First-principles data

According to HSE06 (relaxed in HSE06) + transition-state theory with r²SCAN prefactors, H interstitial in amorphous Al-Sn-Zn-O (Al:Sn:Zn = 1:2:4) (site-averaged value) (remark: a learned potential made the glass; not checked against measurements; a larger cell would probably lower r2SCAN's barrier at some sites) has a log10 of the lowest-barrier hop's rate per second (charge -1, from H on metal to a hydroxyl, at 100 °C) of 1.6, a log10 of the lowest-barrier hop's rate per second (charge -1, from H on metal to a hydroxyl, at 250 °C) of 4.8 and a log10 of the lowest-barrier hop's rate per second (charge -1, from H on metal to a hydroxyl, at 400 °C) of 6.7.

According to r²SCAN-D4//ωB97X-D3(BJ), the reactant complex of the gas-phase ligand exchange Cu(hfac)(vtms) + BH3 → CuH(vtms) + BH2OC(CF3)(CHC(CF3)(O)) (singlet; hfac: hexafluoroacetylacetonate, vtms: vinyltrimethylsilane, SiC5H12) (remark: not checked against measurements) has an enthalpy at 298 K relative to the separated reactants of -45.3 kJ/mol.

According to optB88-vdW//rev-vdW-DF2, the reaction 7 Al(CH3CH(CH2)CH3)3(g) + Zr(N(CH3)2)4(g) → ZrAl3(s) + 4 Al(CH3CH(CH2)CH3)2(N(CH3)2)(g) + 13 CH3C(CH2)CH3(g) + 13/2 H2(g) (remark: this method missed its lab check, putting depositions too far uphill) has an electronic reaction energy of 7.78 eV, a reaction free energy with each gas at 1 bar (200 °C) of -4.59 eV, a reaction free energy with each gas at 1 bar (300 °C) of -6.79 eV and a reaction free energy with each gas at 1 bar (400 °C) of -9.00 eV.

At the r²SCAN+rVV10 level, the reaction PH2C(CH3)3(g) → PHC(CH3)3* + H* (dissociative adsorption; PHC(CH3)3 goes to the Al atom and H to the Sb atom) at two bonded surface atoms (bare Al and bare Sb) on clean AlSb (110) (A = 1.61 nm² per surface cell) (remark: this method missed its lab check on barriers) shows an activation barrier (from the adsorbed state) of 1.56 eV, a transition-state energy (relative to the separated reactants) of 0.18 eV and a reverse barrier of 0.60 eV.

At the RPBE//rev-vdW-DF2 level, the SiF₃N(CH₃)₂* → N(CH₃)₂* + SiF₃* step on the Ni/Si-terminated NiSi(010) slab (bulk axes ordered b < a < c) shows an energy of the transition state relative to the gas-phase reactant of 0.97 eV.

According to B3LYP-D4/C-PCM, the first transition state in the aqueous cleavage of the Ti-N bond of Ti(OH)3-NHTi(OH)3 (a cluster model of the oxidised surface of a nitride of Ti) by acetic acid (3 further explicit waters, etchant at 1 mol/L, a path on which the metal first binds the new group; at this point: Ti-O forms) has a magnitude of the imaginary frequency of 65 cm-1 and an angle between the forming bond and the bond to the leaving group of 79 degrees.

At the RPBE//r²SCAN+rVV10 level, the ligand transfer F* + SiHCl(CH3)2 → H* + SiFCl(CH3)2, which hands H to a top Ga atom (originally bonded to 3 F and 2 O) on F-terminated β-Ga₂O₃(010) (11.6 F/nm²) (surface area of 1.37 nm² per cell) (remark: r2SCAN+rVV10 missed its lab check on barriers; a more strongly bound state lies off this path; the surface is metastable, as it has a lower form) shows an overall barrier (largest rise from any state to a later one, desorption included) of 0.52 eV.

According to r²SCAN, an In atom (bonded to 5 O and 1 H; to 6 O without the defect; 1.97 Å from the defect) at an O vacancy holding one H (charge +1; as H on metal; the missing O was bonded to 1 In and 2 Zn; nearest metals Zn at 1.8 Å, Zn at 1.9 Å, In at 2.0 Å, In at 3.2 Å and In at 3.7 Å) in amorphous In-Zn oxide (In:Zn = 5:1) (remark: not checked against measurements; a learned potential made the glass; without the cell's charged background, about 0.2 eV higher per unit of positive charge; with the core hole its sign may differ) has an initial-state In 1s binding-energy shift (relative to its element's mean in the defect-free film) of 0.34 eV and an initial-state In 1s binding-energy shift (relative to the same atom without the defect) of 0.60 eV.

According to r²SCAN, an O atom (bonded to 2 Ga and 1 Zn; to 2 Ga and 2 Zn without the defect; 3.10 Å from the defect) at interstitial H (charge -1; as a hydroxyl; nearest metals Ga at 2.5 Å, Zn at 2.6 Å, Zn at 2.7 Å, Zn at 2.8 Å and Ga at 2.8 Å) in amorphous Ga-Zn oxide (Ga:Zn = 1:2) (remark: such values missed their lab check; a learned potential made the glass; metals trap two of the electrons, and in HSE06 such forms are almost never as stable as charge +1; the sign means little, as η is near 1) has a quadrupole coupling C_Q of ¹⁷O of -3.37 MHz and a field-gradient asymmetry η of 0.96.

According to r²SCAN, vacancy-mediated migration of Cr in Si2 Zr1 in Cmcm, no. 63 (on Zr's site, paired with a Zr vacancy, axes c < a < b, rich limits from the pure elements or spontaneous vacancy formation, competing phases ignored) (remark: this method missed its lab check; may not be converged with the cell's size; an upper bound; diffusion in real samples may be far faster) has an activation energy of diffusion with equilibrium vacancies (Zr-rich) of 7.18 eV and an activation energy of diffusion with equilibrium vacancies (Si-rich) of 5.59 eV.

At the r²SCAN on HSE06 geometries level, the Ba–vacancy complex (Ba_Hf–V_O) in monoclinic HfO₂ (charge +1, spin 1/2, on the O site with 3 Hf at a mean 2.08 Å, about C1 symmetry, nucleus: Hf with 7 O at 2.02 to 2.32 Å, 4.81 Å from the atom with the most spin) (remark: this charge is never the stable one) shows a net spin on the atom (in its Voronoi cell) of 0.000 electrons.

At the PW6B95-D3(BJ)//ωB97X-D3(BJ) level, the gas-phase ligand exchange Co(tmeda)Cl2 + SiH3N(CH3)2 → Co(N(CH3)2)(tmeda)Cl + SiH3Cl (tmeda: tetramethylethylenediamine) (remark: not checked against measurements) shows a reaction enthalpy at 298 K of 89.7 kJ/mol.

At the LAK on r²SCAN geometries level, an O atom (bonded to 2 Ga and 1 Zn; 3.97 Å from the defect) at interstitial H (charge +1; as a hydroxyl; nearest metals Zn at 2.3 Å, Zn at 2.4 Å, Ga at 2.8 Å, Zn at 3.1 Å and Ga at 3.2 Å) in a-InGaZnO (In:Ga:Zn = 1:1:2) (remark: such values missed their lab check; a learned potential made the glass) shows a quadrupole coupling C_Q of ¹⁷O of 4.92 MHz.

At the HISS level, interstitial O near the interface of SiO2 on the polar faces of 4H-SiC (model 3) (0.7 Å into the amorphous SiO2 from interface 1, the Si face, (0001), of 4H-SiC against SiO2, bonded to 1 C + 1 Si at charge +2, bonded to 2 Si at charge -2) (remark: one site in one model; a metastable level in HSE06; the same calculation in HSE06 missed its lab check) shows a transition level above valence band of 4H-SiC (+2/+1) of 0.93 eV and a transition level above valence band of 4H-SiC (+1/0) of 0.58 eV.

At the PBEsol ΔSCF on r²SCAN geometries level, an Al atom (bonded to 4 O at 1.79 to 2.08 Å; 1.9 Å from the defect's centre; 2.9 Å into the amorphous Al2O3 from the electrode's outer plane) at an O vacancy (3.7 Å into the amorphous Al2O3 from the electrode's outer plane) in a stack of amorphous Al₂O₃ capacitor with Mo(110) electrodes and 6.2 excess O atoms per nm² (remark: atoms' shifts narrowly missed their lab check; one small model of the interface; the stack has a lower, rebuilt form; a final state screened by an electron from the metal, up to 1 eV under the poorly screened one; the oxide's binding energies are probably too high) shows a core-level Al 2p binding energy (from the Fermi level, calibrated to one measured line) of 75.06 eV.

At the r²SCAN level, an In atom (bonded to 6 O; 4.00 Å from the defect) at an O vacancy (charge 0; the missing O was bonded to 3 In and 1 Ga; nearest metals In at 1.7 Å, Ga at 2.1 Å, In at 2.3 Å, In at 2.4 Å and Ga at 3.0 Å) in amorphous In-Ga oxide (In:Ga = 1:2) (remark: not checked against measurements; a learned potential made the glass; with the core hole its sign may differ) shows an initial-state In 1s binding-energy shift (relative to its element's mean in the defect-free film) of 0.25 eV and an initial-state In 1s binding-energy shift (relative to the same atom without the defect) of 0.06 eV.